Calculated properties

At the DFT (r2SCAN) level, AgNaO2Xe in P-1, No. 2 shows a D_calc of 4.10 g/cm³, an energy relative to competing phases of 52 meV per atom and a crystal binding energy relative to isolated atoms of 2.54 eV/atom.
According to r2SCAN+rVV10, GeTa2Te6 in P1 has a calculated band-gap energy of 0.00 eV.